Calculated properties

At the GGA-PBEsol level, TiHfGaAl in No. 47 shows a density of states within about 0.2 eV of the Fermi level of 0.724 states/eV per atom, a mean Fermi velocity of 4.372 10⁵ m/s, a shear modulus (Hill average) of 68.65 GPa, a Young's modulus (Hill average) of 173.4 GPa, a Poisson's ratio (Hill average) of 0.263 and a longitudinal speed of sound in a polycrystal of 5.158 km/s. At the HSE03 level, Au3Zn in No. 65 (in the Au3Ag lattice) shows a density of states within about 0.2 eV of the Fermi level of 0.216 states/eV per atom.